Within r²SCAN shifted to the HSE06 gap, monoclinic Ac2N2Se (C2/c, monoclinic) is found to have a computed E_onset − Eg of 0.39 eV, a photon energy at which the direct absorption coefficient reaches 10 μm⁻¹ of 3.06 eV, a linear absorption coefficient (direct transitions, 589 nm) of 1.5 per μm and an ideal solar conversion efficiency of a 0.5 micron thick PV cell without phonon-assisted absorption of 18.4 %.
monoclinic Fe3PuB4O12 (C2, monoclinic) was studied in r²SCAN+U shifted to the HSE06 gap, where its computed E_onset − Eg equals 0.01 eV, its photon energy at which the direct absorption coefficient reaches 10 μm⁻¹ equals 2.63 eV, its linear absorption coefficient (direct transitions, 589 nm) equals 0.00 per μm and its ideal solar conversion efficiency of a 0.5 micron thick PV cell without phonon-assisted absorption equals 14.5 %.
Within r²SCAN+rVV10 shifted to the HSE06 gap, Sb2OSe2 (C2/m) is found to have a computed E_onset − Eg of 0.12 eV, a photon energy at which the direct absorption coefficient reaches 10 μm⁻¹ of 2.38 eV, a linear absorption coefficient (direct transitions, 589 nm) of 3.2 per μm and an ideal solar conversion efficiency of a 0.5 micron thick PV cell without phonon-assisted absorption of 27.3 %.
tetragonal Sn2ZnBeAs4 (I-4, tetragonal) was studied in r²SCAN shifted to the HSE06 gap, where its computed E_onset − Eg equals 0.09 eV, its photon energy at which the direct absorption coefficient reaches 10 μm⁻¹ equals 2.17 eV, its linear absorption coefficient (direct transitions, 589 nm) equals 8.4 per μm and its ideal solar conversion efficiency of a 0.5 micron thick PV cell without phonon-assisted absorption equals 30.1 %.
Within r²SCAN+rVV10 shifted to the HSE06 gap, monoclinic ZnCa2Sb2 (P2_1/c, monoclinic) is found to have a computed E_onset − Eg of 0.74 eV, a photon energy at which the direct absorption coefficient reaches 10 μm⁻¹ of 1.93 eV, a linear absorption coefficient (direct transitions, 589 nm) of 17 per μm and an ideal solar conversion efficiency of a 0.5 micron thick PV cell without phonon-assisted absorption of 14.5 %.
Within r²SCAN+rVV10 shifted to the HSE06 gap, monoclinic PaPm2Cs2Se6 (C2/m, monoclinic) (remark: 4f levels left out) is found to have a computed E_onset − Eg of 0.06 eV, a photon energy at which the direct absorption coefficient reaches 10 μm⁻¹ of 4.26 eV, a linear absorption coefficient (direct transitions, 589 nm) of 1.4 per μm and an ideal solar conversion efficiency of a 0.5 micron thick PV cell without phonon-assisted absorption of 15.4 %.
Within r²SCAN shifted to the HSE06 gap, hexagonal Cr2AuHS4 (P-6m2, hexagonal) is found to have a computed E_onset − Eg of 0.73 eV, a photon energy at which the direct absorption coefficient reaches 10 μm⁻¹ of 3.06 eV, a linear absorption coefficient (direct transitions, 589 nm) of 0.00 per μm and an ideal solar conversion efficiency of a 0.5 micron thick PV cell without phonon-assisted absorption of 3.6 %.
Within r²SCAN shifted to the HSE06 gap, monoclinic MnAg2Tl2O6 (C2/m, monoclinic) is found to have a computed E_onset − Eg of 0.99 eV, a photon energy at which the direct absorption coefficient reaches 10 μm⁻¹ of 2.90 eV, a linear absorption coefficient (direct transitions, 589 nm) of 0.87 per μm and an ideal solar conversion efficiency of a 0.5 micron thick PV cell without phonon-assisted absorption of 16.7 %.
LaMnN3 (C2/m) was studied in r²SCAN shifted to the HSE06 gap, where its computed E_onset − Eg equals 0.43 eV, its photon energy at which the direct absorption coefficient reaches 10 μm⁻¹ equals 2.62 eV, its linear absorption coefficient (direct transitions, 589 nm) equals 0.00 per μm and its ideal solar conversion efficiency of a 0.5 micron thick PV cell without phonon-assisted absorption equals 12.7 %.
triclinic ZnCu2O4 (P-1, triclinic) was studied in r²SCAN shifted to the HSE06 gap, where its computed E_onset − Eg equals 0.25 eV, its photon energy at which the direct absorption coefficient reaches 10 μm⁻¹ equals 2.41 eV, its linear absorption coefficient (direct transitions, 589 nm) equals 2.8 per μm and its ideal solar conversion efficiency of a 0.5 micron thick PV cell without phonon-assisted absorption equals 19.3 %.
monoclinic C3H3NO2S2 (P2_1/c, monoclinic) was studied in r²SCAN+rVV10 shifted to the HSE06 gap, where its computed E_onset − Eg equals 0.12 eV, its photon energy at which the direct absorption coefficient reaches 10 μm⁻¹ equals 3.22 eV, its linear absorption coefficient (direct transitions, 589 nm) equals 0.00 per μm and its ideal solar conversion efficiency of a 0.5 micron thick PV cell without phonon-assisted absorption equals 2.8 %.
Within r²SCAN+U shifted to the HSE06 gap, Li2NiMn2TiO8 (C2/m) is found to have a computed E_onset − Eg of 0.63 eV, a photon energy at which the direct absorption coefficient reaches 10 μm⁻¹ of 3.68 eV, a linear absorption coefficient (direct transitions, 589 nm) of 0.00 per μm and an ideal solar conversion efficiency of a 0.5 micron thick PV cell without phonon-assisted absorption of 3.5 %.
Within r²SCAN shifted to the HSE06 gap, monoclinic Pu2SrO8 (C2/m, monoclinic) is found to have a computed E_onset − Eg of 0.00 eV, a photon energy at which the direct absorption coefficient reaches 10 μm⁻¹ of 3.00 eV, a linear absorption coefficient (direct transitions, 589 nm) of 0.00 per μm and an ideal solar conversion efficiency of a 0.5 micron thick PV cell without phonon-assisted absorption of 8.2 %.
Within r²SCAN+U shifted to the HSE06 gap, monoclinic NiTl2GeO6 (C2/m, monoclinic) is found to have a computed E_onset − Eg of 0.62 eV, a photon energy at which the direct absorption coefficient reaches 10 μm⁻¹ of 2.94 eV, a linear absorption coefficient (direct transitions, 589 nm) of 1.2 per μm and an ideal solar conversion efficiency of a 0.5 micron thick PV cell without phonon-assisted absorption of 16.4 %.
Within r²SCAN shifted to the HSE06 gap, orthorhombic CuSr2Li7N4 (Imm2, orthorhombic) is found to have a computed E_onset − Eg of 0.18 eV, a photon energy at which the direct absorption coefficient reaches 10 μm⁻¹ of 2.64 eV, a linear absorption coefficient (direct transitions, 589 nm) of 5.2 per μm and an ideal solar conversion efficiency of a 0.5 micron thick PV cell without phonon-assisted absorption of 26.5 %.
Within r²SCAN shifted to the HSE06 gap, tetragonal MgCaSi (P4/nmm, tetragonal) is found to have a computed E_onset − Eg of 0.10 eV, a photon energy at which the direct absorption coefficient reaches 10 μm⁻¹ of 1.89 eV, a linear absorption coefficient (direct transitions, 589 nm) of 32 per μm and an ideal solar conversion efficiency of a 0.5 micron thick PV cell without phonon-assisted absorption of 12.6 %.
Within r²SCAN shifted to the HSE06 gap + SOC, trigonal SnBiLiCl6 (P-31c, trigonal) is found to have a computed E_onset − Eg of 0.08 eV, a photon energy at which the direct absorption coefficient reaches 10 μm⁻¹ of 2.90 eV, a linear absorption coefficient (direct transitions, 589 nm) of 0.00 per μm and an ideal solar conversion efficiency of a 0.5 micron thick PV cell without phonon-assisted absorption of 14.0 %.
Rb3YU2Se6 (C2/m) was studied in r²SCAN+rVV10 shifted to the HSE06 gap, where its computed E_onset − Eg equals 0.00 eV, its photon energy at which the direct absorption coefficient reaches 10 μm⁻¹ equals 1.47 eV, its linear absorption coefficient (direct transitions, 589 nm) equals 13 per μm and its ideal solar conversion efficiency of a 0.5 micron thick PV cell without phonon-assisted absorption equals 32.6 %.
Within r²SCAN+U shifted to the HSE06 gap, rhombohedral Mn5O8 (R-3m, rhombohedral) is found to have a computed E_onset − Eg of 0.92 eV, a photon energy at which the direct absorption coefficient reaches 10 μm⁻¹ of 2.57 eV, a linear absorption coefficient (direct transitions, 589 nm) of 3.6 per μm and an ideal solar conversion efficiency of a 0.5 micron thick PV cell without phonon-assisted absorption of 10.4 %.
Within r²SCAN+rVV10 shifted to the HSE06 gap, orthorhombic Br (Cmce, orthorhombic) is found to have a computed E_onset − Eg of 0.36 eV, a photon energy at which the direct absorption coefficient reaches 10 μm⁻¹ of 3.04 eV, a linear absorption coefficient (direct transitions, 589 nm) of 0.00 per μm and an ideal solar conversion efficiency of a 0.5 micron thick PV cell without phonon-assisted absorption of 5.8 %.
monoclinic AuCuK4Sb2 (C2/m, monoclinic) was studied in r²SCAN+rVV10 shifted to the HSE06 gap, where its computed E_onset − Eg equals 0.44 eV, its photon energy at which the direct absorption coefficient reaches 10 μm⁻¹ equals 2.38 eV, its linear absorption coefficient (direct transitions, 589 nm) equals 1.3 per μm and its ideal solar conversion efficiency of a 0.5 micron thick PV cell without phonon-assisted absorption equals 17.5 %.
Within r²SCAN+rVV10 shifted to the HSE06 gap, triclinic C12H24Br2FeN24O6 (P-1, triclinic) is found to have a computed E_onset − Eg of 0.00 eV, a photon energy at which the direct absorption coefficient reaches 10 μm⁻¹ of 1.98 eV, a linear absorption coefficient (direct transitions, 589 nm) of 16 per μm and an ideal solar conversion efficiency of a 0.5 micron thick PV cell without phonon-assisted absorption of 19.3 %.
orthorhombic Rb3P11 (Pbcn, orthorhombic) was studied in r²SCAN+rVV10 shifted to the HSE06 gap, where its computed E_onset − Eg equals 0.15 eV, its photon energy at which the direct absorption coefficient reaches 10 μm⁻¹ equals 2.96 eV, its linear absorption coefficient (direct transitions, 589 nm) equals 0.00 per μm and its ideal solar conversion efficiency of a 0.5 micron thick PV cell without phonon-assisted absorption equals 7.8 %.
rhombohedral BeCaAsH (R-3m, rhombohedral) was studied in r²SCAN shifted to the HSE06 gap, where its computed E_onset − Eg equals 1.41 eV, its photon energy at which the direct absorption coefficient reaches 10 μm⁻¹ equals 3.17 eV, its linear absorption coefficient (direct transitions, 589 nm) equals 0.00 per μm and its ideal solar conversion efficiency of a 0.5 micron thick PV cell without phonon-assisted absorption equals 2.8 %.
Within r²SCAN shifted to the HSE06 gap, monoclinic NpSc2AuO8 (C2/m, monoclinic) is found to have a computed E_onset − Eg of 0.42 eV, a photon energy at which the direct absorption coefficient reaches 10 μm⁻¹ of 3.57 eV, a linear absorption coefficient (direct transitions, 589 nm) of 0.00 per μm and an ideal solar conversion efficiency of a 0.5 micron thick PV cell without phonon-assisted absorption of 6.4 %.
Within r²SCAN shifted to the HSE06 gap, RbAcCuO3 (C2/m) is found to have a computed E_onset − Eg of 0.17 eV, a photon energy at which the direct absorption coefficient reaches 10 μm⁻¹ of 3.27 eV, a linear absorption coefficient (direct transitions, 589 nm) of 0.00 per μm and an ideal solar conversion efficiency of a 0.5 micron thick PV cell without phonon-assisted absorption of 2.3 %.
trigonal MoPaFeO6 (P-31c, trigonal) was studied in r²SCAN+U shifted to the HSE06 gap, where its computed E_onset − Eg equals 0.38 eV, its photon energy at which the direct absorption coefficient reaches 10 μm⁻¹ equals 1.70 eV, its linear absorption coefficient (direct transitions, 589 nm) equals 16 per μm and its ideal solar conversion efficiency of a 0.5 micron thick PV cell without phonon-assisted absorption equals 21.6 %.
trigonal Ga6Ba5H2 (P-3c1, trigonal) was studied in r²SCAN shifted to the HSE06 gap, where its computed E_onset − Eg equals 0.42 eV, its photon energy at which the direct absorption coefficient reaches 10 μm⁻¹ equals 1.26 eV, its linear absorption coefficient (direct transitions, 589 nm) equals 49 per μm and its ideal solar conversion efficiency of a 0.5 micron thick PV cell without phonon-assisted absorption equals 18.4 %.
Within r²SCAN+rVV10 shifted to the HSE06 gap, monoclinic Ac2CeCs3Te6 (C2/m, monoclinic) is found to have a computed E_onset − Eg of 1.30 eV, a photon energy at which the direct absorption coefficient reaches 10 μm⁻¹ of 4.10 eV, a linear absorption coefficient (direct transitions, 589 nm) of 0.00 per μm and an ideal solar conversion efficiency of a 0.5 micron thick PV cell without phonon-assisted absorption of 1.2 %.
Within r²SCAN shifted to the HSE06 gap, monoclinic V2UAg2Se6 (C2/m, monoclinic) is found to have a computed E_onset − Eg of 0.08 eV, a photon energy at which the direct absorption coefficient reaches 10 μm⁻¹ of 1.10 eV, a linear absorption coefficient (direct transitions, 589 nm) of 20 per μm and an ideal solar conversion efficiency of a 0.5 micron thick PV cell without phonon-assisted absorption of 26.7 %.
Fr2Cu2TiTe4 (C222) was studied in r²SCAN+rVV10 shifted to the HSE06 gap, where its computed E_onset − Eg equals 0.46 eV, its photon energy at which the direct absorption coefficient reaches 10 μm⁻¹ equals 2.39 eV, its linear absorption coefficient (direct transitions, 589 nm) equals 2.1 per μm and its ideal solar conversion efficiency of a 0.5 micron thick PV cell without phonon-assisted absorption equals 15.6 %.
Within r²SCAN+rVV10 shifted to the HSE06 gap, monoclinic SnCaSiS4 (P2_1/m, monoclinic) is found to have a computed E_onset − Eg of 0.61 eV, a photon energy at which the direct absorption coefficient reaches 10 μm⁻¹ of 3.52 eV, a linear absorption coefficient (direct transitions, 589 nm) of 0.00 per μm and an ideal solar conversion efficiency of a 0.5 micron thick PV cell without phonon-assisted absorption of 3.0 %.